Computed values

Within rev-vdW-DF2//r2SCAN+rVV10, the etch step (*O)2SiF2 + HF(g) + H2O(g) → (*O)SiF3 + *OH + H2O(g) (HF breaking the Si-O back bond, with H2O as the proton's relay) on a-SiO₂ with 4.1 OH/nm² (Si site, starting bonds (Å): F 1.58, F 1.58, O 1.59, O 1.61, cell 1.45 nm²) (remark: r2SCAN+rVV10 missed its lab check on barriers; a better way to the gas may need less; one patch of a glass that a learned potential made; one site of one small amorphous model; the reference surface relaxed to a lower form; the surface is metastable, as it has a lower form) is found to have an overall energy barrier, desorption included (largest energy rise from any state to any later state) of 0.93 eV. ordinary Ga–O bond in the vicinity of the interface of amorphous HfO₂ on amorphous InGaZn₄O₇ (2.1 Å into the amorphous InGaZn4O7 from interface 1, total charge 0, reaction: Ga-O + H2 → Ga-H + H-O) was studied in r2SCAN + transition-state theory with a kT/h prefactor (remark: one path at one site in one model; not checked against measurements), where its log10 of the forward rate constant (s⁻¹) from the ZPE-corrected barrier at 125 °C equals 10.5 and its log10 of the forward rate constant (s⁻¹) from the ZPE-corrected barrier at 400 °C equals 11.7.